Computed values

1. PdRhYCa (space group F4̄3m), neutral palladium-on-calcium antisite defect, 32-atom supercell, elemental reference states: DFT-HSE06 (remark: doubtful: it includes the strain energy of another functional's geometry) E_f 0.36 eV
2. Cu₅NiPt₂ (space group Pbam), neutral nickel-on-copper antisite defect (site 3 of 3), 32-atom supercell, elemental reference states: DFT-HSE06 (remark: doubtful: it includes the strain energy of another functional's geometry) E_f 0.46 eV
3. Ge₂Si₂C (space group Cm), neutral missing carbon atom (site 1 of 2), 50-atom supercell, elemental reference states: DFT-PBEsol E_f 0.10 eV
4. SiGe (space group Pmm2), neutral Si vacancy (site 4 of 5), 64-atom cell, Ge-rich: DFT-r2SCAN (remark: doubtful: a label or description may not fit the structure that was computed) E_f 3.53 eV